First-principles data

Formula  Space group  System  Functional  Remark  O 1s core-level shift relative to the same site in the perfect crystal [eV]  O 1s core-level shift with respect to the site-averaged pristine bulk value [eV]
monoclinic HfO2  P21/c  Sc on Hf's site next to Ti on Hf's site, charge -1, atom: O with 1 Ti at 1.83 Å, 1 Sc at 2.15 Å and 1 Hf at 2.16 Å, 1.8 Å from the defect  PBEsol ΔSCF on r2SCAN geometries  such values missed their lab check  -0.25  -0.49